DFT results

Calculations on PbZn2TiO6 (R3) with r2SCAN+rVV10 yield an E_f of -1.95 eV/atom. Calculations on BiAlO3 (R-3, #148) with r2SCAN+D4 yield an E_f of -2.31 eV/atom. With PBE, we obtain for Y2AlGe (Amm2, #38) an E_f of -0.73 eV/atom. With r2SCAN, we obtain for podlesnoite (BaCa2(CO3)2F2) an E_f of -2.86 eV/atom. Calculations on La2GaAlO6 (R-3) with r2SCAN yield an E_f of -3.29 eV/atom. Calculations on Rh2VSn (Fm-3m) with r2SCAN yield an E_f of -0.44 eV/atom. Calculations on Tl3AgO2F4 (P21/m) with r2SCAN+rVV10 yield an E_f of -1.41 eV/atom. Calculations on Gd3Y2Pt2Sb (I-42m, #121) with PBE yield an E_f of -0.98 eV/atom.